Computed values

PET-OMAD-S (machine-learned potential) run on monoclinic ordered PbZnSe₀.₅Te₀.₇₅S₀.₇₅ (space group Pm) finished: ΔHf = -0.39 eV per atom
OFR2 run on tetragonal AuRuTi₄ (space group P4/mmm) (remark: doubtful: it includes the strain energy of another functional's geometry) finished: ΔHf = -0.44 eV per atom